1. rhombohedral BiGaO₃ in R3c: r²SCAN shifted to the HSE06 gap with spin–orbit coupling refractive index at 589 nm (across c) 2.47, refractive index at 589 nm (along c) 2.39
2. Fr2MnTiS4 in Fddd: r²SCAN+rVV10 shifted to the HSE06 gap refractive index at 589 nm (along a) 2.30, refractive index at 589 nm (along b) 2.08, refractive index at 589 nm (along c) 2.06
3. orthorhombic Cs₂HgSn₃S₈ in P2₁2₁2₁: r²SCAN+rVV10 shifted to the HSE06 gap refractive index at 589 nm (along a) 2.39, refractive index at 589 nm (along b) 2.36, refractive index at 589 nm (along c) 2.40
4. triclinic C₂₄H₂₄CoN₆O₄ in P1̄: r²SCAN+rVV10 shifted to the HSE06 gap refractive index at 589 nm (at 43° from c) 1.61, refractive index at 589 nm (at 16° from b) 1.81, refractive index at 589 nm (at 35° from a) 1.85
5. SrCoTeO5 in C2/c: r²SCAN+U shifted to the HSE06 gap refractive index at 589 nm (at 16° from c) 1.90, refractive index at 589 nm (at 38° from a) 1.94, refractive index at 589 nm (along b) 1.96
6. monoclinic Tl₂HfI₂Br₄ in C2/m: r²SCAN+rVV10 shifted to the HSE06 gap refractive index at 589 nm (along b) 2.31, refractive index at 589 nm (at 8° from a) 2.31, refractive index at 589 nm (nearly perpendicular to the ab plane) 2.33
7. tetragonal Cs₂RbMnCl₆ in I4/mmm: r²SCAN+U+rVV10 shifted to the HSE06 gap refractive index at 589 nm (across c) 1.75, refractive index at 589 nm (along c) 1.62
8. CsNpSe2F in P21/m: r²SCAN+rVV10 shifted to the HSE06 gap refractive index at 589 nm (at 10° from a) 2.02, refractive index at 589 nm (at 26° from c) 2.29, refractive index at 589 nm (along b) 2.55
9. monoclinic Fr₂UF₇ in C2/c: r²SCAN+U shifted to the HSE06 gap refractive index at 589 nm (at 10° from c) 1.62, refractive index at 589 nm (along b) 1.65, refractive index at 589 nm (at 21° from a) 1.66
10. Ba3ZnO4 in R-3c: r²SCAN shifted to the HSE06 gap refractive index at 589 nm (across c) 2.00, refractive index at 589 nm (along c) 1.98
11. Li3CuV4O12 in C2: r²SCAN shifted to the HSE06 gap refractive index at 589 nm (at 26° from c) 2.37, refractive index at 589 nm (along b) 3.29, refractive index at 589 nm (at 52° from a) 3.68
12. orthorhombic Na₂CuAlF₇ in Imma: r²SCAN shifted to the HSE06 gap refractive index at 589 nm (along a) 1.40, refractive index at 589 nm (along b) 1.37, refractive index at 589 nm (along c) 1.37
13. tetradymite-type Bi₂Te₂Se in R3̄m: r²SCAN+rVV10 shifted to the HSE06 gap refractive index at 589 nm (across c) 6.99, refractive index at 589 nm (along c) 5.86
14. trigonal KCdAsCl₆ in P312: r²SCAN+rVV10 shifted to the HSE06 gap refractive index at 589 nm (across c) 1.99, refractive index at 589 nm (along c) 1.96
15. triclinic AuAlTe₂ in P1̄: r²SCAN+rVV10 shifted to the HSE06 gap refractive index at 589 nm (at 12° from a) 3.32, refractive index at 589 nm (at 10° from c) 3.66, refractive index at 589 nm (nearly perpendicular to the ac plane) 4.12
16. AgCrGeSe3 in Cmcm: r²SCAN shifted to the HSE06 gap refractive index at 589 nm (along a) 4.11, refractive index at 589 nm (along b) 4.52, refractive index at 589 nm (along c) 5.06
17. monoclinic Ba₆Sc₂Al₄O₁₅ in P2/c: r²SCAN shifted to the HSE06 gap refractive index at 589 nm (at 20° from a) 1.87, refractive index at 589 nm (along b) 1.89, refractive index at 589 nm (at 18° from c) 1.90
18. CuUBr6 in C2: r²SCAN+rVV10 shifted to the HSE06 gap refractive index at 589 nm (along c) 2.30, refractive index at 589 nm (perpendicular to the bc plane) 2.18, refractive index at 589 nm (along b) 2.39
19. monoclinic KBaSiO₃(OH) in P2₁: r²SCAN shifted to the HSE06 gap refractive index at 589 nm (perpendicular to the bc plane) 1.63, refractive index at 589 nm (along b) 1.64, refractive index at 589 nm (along c) 1.64
20. orthorhombic lutetium(III) telluride (Lu₂Te₃) in Fddd: r²SCAN shifted to the HSE06 gap with spin–orbit coupling refractive index at 589 nm (along a) 3.75, refractive index at 589 nm (along b) 3.74, refractive index at 589 nm (along c) 3.75
21. rhombohedral CdSn₂Br₆ in R3̄m: r²SCAN+rVV10 shifted to the HSE06 gap refractive index at 589 nm (across c) 2.39, refractive index at 589 nm (along c) 2.36
22. monoclinic CoV(PO₄)₂ in P2₁/m: r²SCAN+U shifted to the HSE06 gap refractive index at 589 nm (along b) 1.89, refractive index at 589 nm (at 28° from a) 1.99, refractive index at 589 nm (at 30° from c) 2.21
23. tetragonal MgGa₂SnN₄ in I4̄2m: r²SCAN shifted to the HSE06 gap refractive index at 589 nm (across c) 2.43, refractive index at 589 nm (along c) 2.44
24. tetragonal K₄CaUSi₄O₁₄ in P4̄n2: r²SCAN shifted to the HSE06 gap refractive index at 589 nm (across c) 1.64, refractive index at 589 nm (along c) 1.66